Computed values

- thortveitite-type Sc₂Ge₂O₇, under an applied pressure of 9 GPa: PBEsol strong-absorption onset (α = 10 μm⁻¹) 5.069 eV, R(589 nm) 11.63 %, 589 nm refractive index 2.035, optical constant k at λ = 589 nm 0.000, 193 nm refractive index 2.607, optical constant k at λ = 193 nm 0.931 [experiment: Sc2Ge2O7 (C2/m) at ambient pressure: refractive index = 1.847]
- Cr2Ru (Fd-3m): PBEsol+DMFT computed band gap Eg 0.00 eV
- HfCr2TiN2 (Pm): r²SCAN (remark: doubtful) DOS near EF (about ±0.2 eV) 0.353 states/eV per atom, spin polarization ratio near the Fermi energy -14.38 %, highest spin magnetic moment among all atomic sites 1.742 μ_B
- monoclinic ZrSeTe (C2/m, no. 12): r2SCAN+D3(BJ) computed band gap Eg 0.00 eV